DFT results

Within HSE06, the magnesium cadmium zinc telluride MgCd3Zn2Te6 (Cm, #8) is found to have a calculated density of 5.294 g/cm³, a mean nearest-neighbour (NN) spacing of 2.732 Å, a lattice parameter a of 16.80 Å, a lattice parameter b of 4.516 Å, a unit-cell edge length c of 10.80 Å and a conventional unit cell angle β of 105.7 deg.
In4Al4N2As5P (Cm, #8) was studied in mBEEF (remark: doubtful: it includes the strain energy of another functional's geometry), where its ΔH_f equals -0.37 eV per atom.